Calculated properties

PbSnSi6 in R3m by PET-OMAD-S (machine-learned potential) => lowest optical phonon at the zone centre (negative if imaginary) 56.33 cm⁻¹
WTa2N3 in R32 by SevenNet-l3i5 (machine-learned potential) => lowest optical phonon at the zone centre (negative if imaginary) 66.01 cm⁻¹
InAlSb2 in I-42d, +3% biaxial strain in the (001) plane by PET-MAD-S 1.6+D3(BJ) (machine-learned potential) => lowest optical phonon at the zone centre (negative if imaginary) 47.40 cm⁻¹
NiTaHfSi2 in I-4m2 by SevenNet-l3i5 (machine-learned potential) => lowest optical phonon at the zone centre (negative if imaginary) -68.02 cm⁻¹
Ga2TeSe, sheet, +2% uniaxial strain along a shortest lattice vector, other dimensions held by PBE => lowest optical phonon at the zone centre (negative if imaginary) 49.45 cm⁻¹
CaCdSn2 in P4/mmm, +2.4% biaxial strain in the (001) plane, other dimensions held by PBE => lowest optical phonon at the zone centre (negative if imaginary) 30.78 cm⁻¹
LuGaO3 in R3c by MACE-MPA-0+D3(BJ) (machine-learned potential) => lowest optical phonon at the zone centre (negative if imaginary) 125.0 cm⁻¹
CaSO4 in F-43m, -1% uniaxial strain along [111] by RPBE => lowest optical phonon at the zone centre (negative if imaginary) -42.64 cm⁻¹, mean electronic relative permittivity 1.827, long-wavelength refractive index (mean over directions) 1.351, birefringence (extraordinary less ordinary index) -0.002; vs experiment: unstrained CaSO4 (anhydrite): refractive index 1.576 (at 589 nm, anisotropic crystal); unstrained CaSO4 (anhydrite, Cmcm): electronic permittivity 2.5 (polycrystal, optical frequencies), size of the birefringence 0.044 (at 589 nm, gamma minus alpha)
MgSnGe2N4 in Cm by MACE-MPA-0+D3(BJ) (machine-learned potential) => lowest optical phonon at the zone centre (negative if imaginary) -110.0 cm⁻¹
Sr2VMoO6 in Fm-3m by SevenNet-l3i5 (machine-learned potential) (remark: not the ground state) => lowest optical phonon at the zone centre (negative if imaginary) -246.7 cm⁻¹
CuAu-type InGaAs2, under biaxial strain of +0.5% in the (001) plane by PET-OMat-S (machine-learned potential) => lowest optical phonon at the zone centre (negative if imaginary) 52.46 cm⁻¹
MgGeO2 in P4mm by PBE+D3(BJ) => lowest optical phonon at the zone centre (negative if imaginary) 90.23 cm⁻¹
fluorite-type PtGa2 in Fm-3m, +1.6% biaxial strain in the (001) plane, other dimensions held by PBE => lowest optical phonon at the zone centre (negative if imaginary) 140.8 cm⁻¹
TiZrO4 in I-4m2, under biaxial strain of +1% in the (001) plane by PBEsol => lowest optical phonon at the zone centre (negative if imaginary) -174.4 cm⁻¹, mean electronic relative permittivity 5.629
CaTi2GeO6 in Fm-3m, at 3 GPa by CHGNet 0.3.0 (machine-learned potential) => lowest optical phonon at the zone centre (negative if imaginary) -328.1 cm⁻¹
1T-TaSe2, -4.5% biaxial strain in (0001), no Poisson relaxation by PBE+D3(BJ) => lowest optical phonon at the zone centre (negative if imaginary) 161.2 cm⁻¹